[HSE06] In₂PdAgAu₂ (P4̄m2): frequency of the lowest Γ-point optical mode (negative values denote imaginary frequencies) = 62.78 cm^-1
[PBEsol] glaserite-type Mo₂NaCs₃O₈: volume = 20.0 Å³ per atom
[PET-MAD-S 1.6 (machine-learned potential)] tin monoselenide (SnSe) (P2₁/m), at 1.5 GPa (remark: without LO-TO splitting): ω_max(Γ) = 174 cm^-1
[r2SCAN] GeZr₃C₃Sn (Amm2), on the lattice of GeTa3C3Sn (remark: without LO-TO splitting): ω_max(Γ) = 675 cm^-1